{"formula": "ZnCdAl₂Cl₈", "sg": "P1", "xc": "r2SCAN+rVV10", "electron band mass [m0]": 0.74}
{"formula": "Ba₄HfSnO₈", "sg": "Cmmm", "xc": "DFT-r2SCAN", "Tr(κL)/3 at 300 K [W m⁻¹ K⁻¹]": 4.887, "κl,avg (300 K, no isotope scattering) [W m⁻¹ K⁻¹]": 4.903}
{"formula": "LaCu₄In", "sg": "F4̄3m", "case": "+2% biaxial strain in the (001) plane", "xc": "DFT-PBEsol", "wavenumber of the lowest-lying optical phonon at the Brillouin zone centre (negative if imaginary) [cm⁻¹]": 97.22}
{"formula": "KInCl₃", "sg": "R3", "case": "+1% biaxial strain in the (0001) plane, other dimensions held", "xc": "HSEsol", "calculated energy gap [eV]": 3.06}
{"formula": "HfIrCuAl", "sg": "Imm2", "xc": "N12", "cell volume per atom [Å³/atom]": 15.0}
{"formula": "Sn₂S₂SeTe", "sg": "P3m1", "xc": "DFT (LDA)", "cell volume per atom [Å³/atom]": 24.1}
{"formula": "YScCuAg", "sg": "F-43m", "xc": "DFT (LDA)", "cell volume per atom [Å³/atom]": 19.1}
{"formula": "ZnInF₆", "sg": "R3̄", "case": "+5.4% shear strain between [0001] and [1-100]", "xc": "PET-MAD-S 1.6 (machine-learned potential)", "wavenumber of the lowest-lying optical phonon at the Brillouin zone centre (negative if imaginary) [cm⁻¹]": 121.8}
{"formula": "MgPt₂In", "sg": "P4/mmm", "xc": "OFR2", "remark": "doubtful", "avg. Fermi velocity vF [10⁵ m/s]": 9.359}
{"formula": "ScCa2BiO6", "sg": "R3", "case": "+3.38% shear strain between [0001] and [11-20]", "xc": "DFT-r2SCAN", "remark": "without LO-TO splitting", "top zone-centre optical mode [cm⁻¹]": 676}
{"formula": "scheelite-type yttrium orthovanadate", "xc": "DFT-r2SCAN", "E_form [eV per atom]": -3.31}
{"formula": "MgAlGaSnAs₄", "sg": "I4̄", "xc": "DFT-PBEsol", "calculated energy gap [eV]": 0.69}
{"formula": "CrFe₅Pd₄", "sg": "Cmmm", "xc": "RPA@PBEsol", "remark": "doubtful: it includes the strain energy of another functional's geometry", "alloy formation enthalpy from the I4/mmm parent compounds Cr₃Pd₂ and Fe₃Pd₂ [meV atom⁻¹]": 57.87}
{"formula": "Sr₄BaO₅", "sg": "I4/mmm", "xc": "rSCAN", "remark": "doubtful: it includes the strain energy of another functional's geometry", "E_form [eV per atom]": -2.94}
{"formula": "TaTi₅Rh₂", "sg": "P4̄m2", "xc": "DFT-PBEsol", "wavenumber of the lowest-lying optical phonon at the Brillouin zone centre (negative if imaginary) [cm⁻¹]": 110.1}
{"formula": "MgHgSnPbP₄", "sg": "I4̄", "xc": "PET-MAD-S 1.6 (machine-learned potential)", "Hill shear modulus [GPa]": 24.22, "E_Hill [GPa]": 63.95, "C11 [GPa]": 78.29, "C12 [GPa]": 50.83, "C13 [GPa]": 49.03, "C33 [GPa]": 78.72}
{"formula": "NiPtAl₂", "sg": "P4/mmm", "xc": "optPBE-vdW", "cell volume per atom [Å³/atom]": 13.7}
{"formula": "Ti₂VAu", "sg": "P4₂/mmc", "xc": "DFT-r2SCAN", "E_form [eV per atom]": -0.29}
{"formula": "cuprous aluminum tetrachloride", "sg": "I4̄", "xc": "PET-MAD-S 1.6 (machine-learned potential)", "remark": "without LO-TO splitting", "top zone-centre optical mode [cm⁻¹]": 471}
{"formula": "AlSnTe3", "sg": "P-31m", "case": "+1% biaxial strain in the (0001) plane", "xc": "r2SCAN+rVV10", "ε⊥ (normal to the (0001) plane) [%]": -0.608}
{"formula": "KCdF2Br", "sg": "P4/mmm", "xc": "DFT-PBEsol", "E_form [eV per atom]": -2.01}
{"formula": "VMnAs", "sg": "P4/nmm", "xc": "DFT-HSE06", "density of electronic states g(E) within roughly 0.4 eV on either side of the Fermi level [states/eV per atom]": 0.372, "maximum local spin moment [μB]": 4.208}
{"formula": "Lu₃AgO₆", "sg": "P1̄", "xc": "DFT-PBEsol", "remark": "doubtful", "static dielectric constant ε0": 16.9}
{"formula": "TiSi₃C₄", "sg": "P3m1", "xc": "DFT (LDA)", "calculated energy gap [eV]": 0.95}
{"formula": "Ra₂MgSeO₆", "sg": "Fm3̄m", "xc": "DFT-r2SCAN", "electron band mass [m0]": 0.28}
{"formula": "Na₂MgTiSe₄", "sg": "I4̄", "case": "at 1 GPa", "xc": "DFT-HSE06", "remark": "without LO-TO splitting", "top zone-centre optical mode [cm⁻¹]": 348}
{"formula": "InAl₃B₂P₆", "sg": "P3m1", "xc": "DFT-r2SCAN", "E_form [eV per atom]": -0.29}
{"formula": "ScC₃O₆H₃", "sg": "R3m", "xc": "DFT (LDA)", "remark": "doubtful", "directionally averaged hole effective mass (harmonic mean) [m0]": 1.477}
{"formula": "RuSi", "sg": "R-3m", "xc": "PET-OMAD-S (machine-learned potential)", "bulk modulus [GPa]": 250}
{"formula": "V3B4", "sg": "Immm", "case": "on the lattice of Ti3B4", "xc": "HSE03", "calculated energy gap [eV]": 0.00}
{"formula": "MoInO₄", "sg": "Cmmm", "xc": "DFT-PBEsol", "remark": "doubtful: differences from other cells or methods may come from unequal k-meshes, smearings or other settings", "maximum local spin moment [μB]": 0.591}
{"formula": "Fe3Ni3Sb2As", "sg": "P-6", "xc": "DFT-HSE06", "remark": "not the ground state", "E_form [eV per atom]": -0.14}